Calculated properties

Calculations on a Si atom (bonded to 3 H and N; one of 3 alike) of intact adsorbed trisilylamine on a-HfO2 with F coverage of 6.7 nm⁻² (coverage = 0.84/nm2) with HSE06 ΔSCF on r²SCAN+rVV10 geometries (remark: not checked against measurements; one small patch, and a learned potential made the glass; the surface is metastable, as it has a lower form) yield a core-level Si 2p3/2 binding-energy shift (relative to Si bonded to 3 H and N in gaseous SiH3(NSi2H6)) of 0.33 eV.
Calculations on a Si atom (in C2H7O2Si; bonded to 2 O and C, and to O of the surface) of the adsorbed product of the step O-SiMe(OMe)2* + H2O → O-SiMe(OH)(OMe)* + MeOH (earlier: SiMe(OMe)3 binds at O-H and loses OMe as MeOH) on OH-terminated amorphous SiO2 (4.1 OH nm⁻²) (coverage = 0.69/nm2) with PBEsol ΔSCF on r²SCAN+rVV10 geometries (remark: not checked against measurements; one small patch, and a learned potential made the glass; the surface is metastable, as it has a lower form; the product may have lower forms) yield a core-level Si 2p3/2 binding-energy shift (relative to Si bonded to 3 O and C in gaseous SiMe(OMe)3) of 0.46 eV.
Calculations on a Si atom (in C8H21N2Si; bonded to H and 2 N, and to O of the surface) of reacted SiH2(NEt2)2 (split into C8H21N2Si (on O) and H (on Mo)) on Mo(110), with half a layer of O in threefold hollows (2×1) (coverage 0.55 per nm²) with PBEsol ΔSCF on r²SCAN+rVV10 geometries (remark: not checked against measurements; other products may be lower) yield a core-level Si 2p3/2 binding-energy shift (relative to Si bonded to 2 H and 2 N in gaseous SiH2(NEt2)2, after adding the adsorbate-free surface's work function) of 0.22 eV.
Calculations on a Si atom (bonded to 3 H and N) of intact adsorbed SiH3(NiPr2) on clean (10-10) surface of AlN (coverage = 1.08/nm2) with r²SCAN ΔSCF on r²SCAN+rVV10 geometries (remark: not checked against measurements; at best metastable, as a reacted form is lower) yield a core-level Si 2p3/2 binding-energy shift (relative to Si bonded to 3 H and N in gaseous SiH3(NiPr2)) of 0.49 eV, an initial-state part of the Si 2p3/2 shift (relative to Si bonded to 3 H and N in gaseous SiH3(NiPr2)) of 1.99 eV and a final-state (screening) part of the Si 2p3/2 shift (relative to Si bonded to 3 H and N in gaseous SiH3(NiPr2)) of -1.50 eV.
Calculations on a Si atom (in Cl5Si2; bonded to 2 Cl and Si, and to O of the surface) of the adsorbed product of the step O-H* + Si2Cl6 → O-Si(SiCl3)Cl2* + HCl (SiCl3 = trichlorosilyl) on Ge(100)-2×1 surface saturated with H–Ge–Ge–OH dimers, all oriented the same way within a row (coverage = 0.78/nm2) with r²SCAN ΔSCF on r²SCAN+rVV10 geometries (remark: not checked against measurements; the product may have lower forms) yield a core-level Si 2p3/2 binding-energy shift (relative to Si bonded to 3 Cl and Si in gaseous Si2Cl6) of -1.92 eV, an initial-state part of the Si 2p3/2 shift (relative to Si bonded to 3 Cl and Si in gaseous Si2Cl6) of -0.66 eV and a final-state (screening) part of the Si 2p3/2 shift (relative to Si bonded to 3 Cl and Si in gaseous Si2Cl6) of -1.26 eV.
Calculations on a Si atom (in SiH3; bonded to 3 H, and to As of the surface) of the adsorbed product of the step SiH3(NiPr2) → SiH3* + NiPr2* on clean (110) surface of InAs (coverage = 0.64/nm2) with PBEsol ΔSCF on r²SCAN+rVV10 geometries (remark: not checked against measurements; the product may have lower forms) yield a core-level Si 2p3/2 binding-energy shift (relative to Si bonded to 3 H and N in gaseous SiH3(NiPr2)) of -1.23 eV.
Calculations on a Si atom (in ClH2Si; bonded to 2 H and Cl, and to O of the surface) of reacted SiH2Cl2 (split into ClH2Si (on O and Ti) and Cl (on Ti)) on bare (101) surface of anatase TiO2 (coverage = 0.86/nm2) with HSE06 ΔSCF on r²SCAN+rVV10 geometries (remark: not checked against measurements; other products may be lower) yield a core-level Si 2p3/2 binding-energy shift (relative to Si bonded to 2 H and 2 Cl in gaseous SiH2Cl2) of -1.53 eV.
With PBEsol ΔSCF on r²SCAN+rVV10 geometries, we obtain for a Si atom (bonded to N and 3 C; one of 2 alike) of intact adsorbed SiMe3(NHSiMe3) on hexagonal La2O3 with a bare (0001) surface (coverage = 0.83/nm2) (remark: not checked against measurements; a little less sure, as it converged slowly) a core-level Si 2p3/2 binding-energy shift (relative to Si bonded to N and 3 C in gaseous SiMe3(NHSiMe3)) of -0.51 eV.
Calculations on a Si atom (bonded to 3 H and Si) of intact adsorbed Si2H6 on bare monoclinic ZrO2(-111) (coverage 0.75 per nm²) with HSE06 ΔSCF on r²SCAN+rVV10 geometries (remark: not checked against measurements; at best metastable, as a reacted form is lower) yield a core-level Si 2p3/2 binding-energy shift (relative to Si bonded to 3 H and Si in gaseous Si2H6) of -1.85 eV.
With r²SCAN ΔSCF on r²SCAN+rVV10 geometries, we obtain for a Si atom (in SiH3; bonded to 3 H, and to O of the surface) of the adsorbed product of the step O-H* + SiH3(NiPr2) → O-SiH3* + HNiPr2 on hydroxylated wurtzite ZnO(0001), with 5.6 bridging OH per nm² (coverage 0.92 per nm²) (remark: not checked against measurements; the slab has an unscreened polarization field; the product may have lower forms) a core-level Si 2p3/2 binding-energy shift (relative to Si bonded to 3 H and N in gaseous SiH3(NiPr2)) of -1.79 eV, an initial-state part of the Si 2p3/2 shift (relative to Si bonded to 3 H and N in gaseous SiH3(NiPr2)) of -0.76 eV and a final-state (screening) part of the Si 2p3/2 shift (relative to Si bonded to 3 H and N in gaseous SiH3(NiPr2)) of -1.03 eV.
With RPBE ΔSCF on r²SCAN+rVV10 geometries, we obtain for a Si atom (bonded to 2 Cl, and to 4 W of the surface) of intact adsorbed SiH2Cl2 on bare W(110) (coverage 0.88 per nm²) (remark: not checked against measurements; at best metastable, as a reacted form is lower) a core-level Si 2p3/2 binding-energy shift (relative to Si bonded to 2 H and 2 Cl in gaseous SiH2Cl2, after adding the adsorbate-free surface's work function) of -2.95 eV.